Calculated properties

Compound, Space group, Case, Functional, Remark, Only stable charge state q [e]
hexagonal MoTe2, -, Pd interstitial, r²SCAN+rVV10 with HSE06 band edges, a lower state may be missing; a further charge may be stable, 0.00
zincblende ZnS, F-43m, Ca atom occupying a Zn lattice site, HSE06, -, 0.00
wurtzite InN, P63mc, Er on In's site, HSE06, this method missed its lab check, 0.00
wurtzite CdSe, -, Ca atom occupying a Cd lattice site, r²SCAN+rVV10 with HSE06 band edges, -, 0.00
ZnSe, -, Te atom occupying a Se lattice site, HSE06, -, 0.00
α-Bi2Se3, -, B atom occupying a Bi lattice site, r²SCAN+rVV10 with HSE06 band edges, a further charge may be stable; this method missed its lab check, 0.00
ordered Mg0.25Zn0.75Se, P-43m, "Te atom occupying a Se lattice site, alloy with an ordered atomic arrangement", r²SCAN with HSE06 band edges, a further charge may be stable, 0.00
Bi3SbTe6, R-3m, "interstitial Ar, an ordered alloy", r²SCAN+rVV10 with HSE06 band edges, a lower state may be missing; this method missed its lab check, 0.00
AlSb, -, Ar interstitial, r²SCAN+rVV10 with HSE06 band edges, a lower state may be missing, 0.00
monoclinic As2Se3, P21/c, "Bi on As's site, on the 4e site with 3 Se neighbours at a mean 2.43 Å", r²SCAN+rVV10 with HSE06 band edges, -, 0.00
ordered Mg0.125Zn0.875Se, F-43m, "Co atom occupying a Zn lattice site, ordered compound, not a random alloy, Wyckoff site 4b, 4 × Se at d_avg = 2.47 Å", HSE06, this method missed its lab check, 0.00
ordered Mg0.75Cd0.25Te, P-43m, "Ca atom occupying a Cd lattice site, alloy with an ordered atomic arrangement", DD-RSH-CAM, -, 0.00